Computed values

| Formula | Symmetry | Case | Method | Remark | Result |
|---|---|---|---|---|---|
| Hf4AlPb | I422 | - | optB88-vdW | - | density of states within about 0.2 eV of the Fermi level 0.631 states/eV per atom |
| PtPbBiO6 | P312 | biaxially strained by +2.4% in the (0001) plane | LDA | - | density of states within about 0.2 eV of the Fermi level 0.368 states/eV per atom |
| VSe | P6_3/mmc | uniaxially strained by +2% along [0001] | r2SCAN-L | not the ground state | density of states within about 0.2 eV of the Fermi level 0.302 states/eV per atom; mean Fermi velocity 2.526 10⁵ m/s; spin polarisation near the Fermi level 15.18 %; largest spin moment on one atom 2.570 μB |
| Zr5Mo | C2/m | +2.4% (001) biaxial strain, out-of-plane dimension fixed | r2SCAN | - | density of states within about 0.2 eV of the Fermi level 1.278 states/eV per atom; energy relative to the unstrained cell 17.76 meV/atom; mean in-plane stress, positive in tension 5.093 GPa |
| Re3N | P-6m2 | - | PBEsol | - | density of states within about 0.2 eV of the Fermi level 0.433 states/eV per atom; mean Fermi velocity 6.197 10⁵ m/s |
| Sr2NbO4 | I4/mmm | uniaxially strained by +2% along [110] | LDA | - | density of states within about 0.2 eV of the Fermi level 0.413 states/eV per atom |
| KF2 | I4/mmm | - | r2SCAN+SOC | - | density of states within about 0.2 eV of the Fermi level 1.550 states/eV per atom; mean Fermi velocity 0.738 10⁵ m/s |
| BaZn2GaSi | I4mm | - | PBEsol | - | density of states within about 0.2 eV of the Fermi level 0.323 states/eV per atom |
| RuCu2Al2 | P3m1 | - | WC | - | density of states within about 0.2 eV of the Fermi level 0.461 states/eV per atom |
| HgGa4P4Te | R3m | biaxially strained by -2.4% in the (0001) plane | PBEsol | - | density of states within about 0.2 eV of the Fermi level 0.138 states/eV per atom; energy relative to the unstrained cell 11.05 meV/atom; mean in-plane stress, positive in tension -3.277 GPa |
| ordered Hf0.5Zr0.5Pd | Pmmm | at the lattice parameters of HfZrAu2 | r2SCAN | - | density of states within about 0.2 eV of the Fermi level 1.005 states/eV per atom; mean Fermi velocity 4.403 10⁵ m/s; resistivity times mean free path, ρλ (mean over directions) 7.614 10⁻¹⁶ Ω m² |
| InAuNiSn | P3m1 | biaxially strained by -0.75% in the (11-20) plane | r2SCAN | - | density of states within about 0.2 eV of the Fermi level 0.466 states/eV per atom; mean Fermi velocity 8.142 10⁵ m/s; Drude plasma energy (mean over directions) 7.098 eV; resistivity times mean free path, ρλ (mean over directions) 9.309 10⁻¹⁶ Ω m²; mean in-plane stress, positive in tension -0.876 GPa |
| Zr2S2SeTe | P3m1 | - | r2SCAN+D3(BJ) | - | density of states within about 0.2 eV of the Fermi level 0.224 states/eV per atom |
| Zn5Se4Te | C2/m | - | PBEsol | - | density of states within about 0.2 eV of the Fermi level 0.237 states/eV per atom |
| Hf2Sn | Cmmm | +2% (100) biaxial strain, out-of-plane dimension fixed | PBEsol | - | density of states within about 0.2 eV of the Fermi level 0.704 states/eV per atom; energy relative to the unstrained cell 12.70 meV/atom; mean in-plane stress, positive in tension 4.592 GPa |
| YZnNiGe2 | I-4m2 | - | HSE06 | - | density of states within about 0.2 eV of the Fermi level 0.176 states/eV per atom |
| TiWS3Se | P3m1 | - | GFN1-xTB (tight binding) | doubtful: it relaxed to a cell whose proportions differ from the given one's by over 8% | density of states within about 0.2 eV of the Fermi level 0.771 states/eV per atom; shear modulus (Hill average) 22.34 GPa; Young's modulus (Hill average) 59.51 GPa; elastic constant C11 161.9 GPa; elastic constant C12 41.20 GPa; elastic constant C13 16.38 GPa |
| Mg2Sc6N | Fm-3m | - | LDA | - | density of states within about 0.2 eV of the Fermi level 1.217 states/eV per atom; shear modulus (Hill average) 42.05 GPa; Young's modulus (Hill average) 105.1 GPa; elastic constant C11 102.2 GPa; elastic constant C12 54.09 GPa; elastic constant C44 61.13 GPa |
| Ru4Al3Sn | Pmmm | - | HISS+SOC | doubtful: the k-mesh, or the interpolation on it, may be too coarse | density of states within about 0.2 eV of the Fermi level 0.345 states/eV per atom |
| WRuNi2 | I4/mmm | - | WC | - | density of states within about 0.2 eV of the Fermi level 1.085 states/eV per atom; energy relative to the I-4m2 structure 29.45 meV/atom |
| Au2In | Fd-3m | - | N12-SX | - | density of states within about 0.2 eV of the Fermi level 0.379 states/eV per atom |
| IrSi | P4/nmm | - | SCAN | - | density of states within about 0.2 eV of the Fermi level 0.529 states/eV per atom; mean Fermi velocity 5.793 10⁵ m/s |
| ZrNb3Al2C2 | P3m1 | - | vdW-DF2 | - | density of states within about 0.2 eV of the Fermi level 0.443 states/eV per atom |
| OsPdAs | F-43m | - | r2SCAN | - | density of states within about 0.2 eV of the Fermi level 0.404 states/eV per atom; mean Fermi velocity 7.673 10⁵ m/s |
| MgLu3N | Pm-3m | - | HSE06 | doubtful: the average over energy may be far from the value at the Fermi level itself, and can even change the other way | density of states within about 0.2 eV of the Fermi level 0.566 states/eV per atom |
| CaIrCu | Imma | at the lattice parameters of CaIrPd | LDA | - | density of states within about 0.2 eV of the Fermi level 0.746 states/eV per atom |
| CaLa2Mg | P4/mmm | - | PBEsol | - | density of states within about 0.2 eV of the Fermi level 1.037 states/eV per atom; mean Fermi velocity 2.681 10⁵ m/s; shear modulus (Hill average) 15.00 GPa; Young's modulus (Hill average) 38.05 GPa; elastic constant C11 42.30 GPa; elastic constant C12 23.53 GPa |
| Ag2CuAsTe4 | I-4 | - | PBEsol | - | density of states within about 0.2 eV of the Fermi level 0.337 states/eV per atom |
| TiTa2Ru3 | P4/mmm | - | HSEsol | - | density of states within about 0.2 eV of the Fermi level 0.772 states/eV per atom |
| LuCuAl | P63/mmc | - | LDA | - | density of states within about 0.2 eV of the Fermi level 0.602 states/eV per atom |
| Ru3Ga | I4/mmm | at the lattice parameters of Mn3Ga | TASK | - | density of states within about 0.2 eV of the Fermi level 1.296 states/eV per atom; mean Fermi velocity 3.257 10⁵ m/s |
| Pt5Rh | P-62m | - | r2SCAN | doubtful | density of states within about 0.2 eV of the Fermi level 1.841 states/eV per atom; Drude plasma energy (in the basal plane) 7.413 eV |